DFT results

We ran r²SCAN on HSE06 geometries on the point defect Cd_Sn in rutile tin(IV) oxide in P4_2/mnm (charge -1, spin 1/2, about C2h symmetry, nucleus: Sn with 6 O at 2.06 to 2.07 Å, 4.21 Å from the atom with the most spin, mean of 4 alike) (remark: the isotropic part lacks core polarization) and found that its isotropic component of the tin-119 hyperfine tensor is 18.0 MHz and its anisotropic part (A∥ − a)/2 of the ¹¹⁹Sn hyperfine interaction is 0.20 MHz.